According to r²SCAN, the (001) surface plane of Y₃Ir (Pnma, No. 62) (terminated by 2 Y, with Y beneath) has a work function of 2.73 eV.
At the r2SCAN with HSE06 band edges level, Ba on Sr's site in BaSr2O3 (P-3m1) (in the growth that favours it most) (remark: further charges may be stable) shows a formation energy with Fermi level at valence band top (charge 0) of 0.32 eV.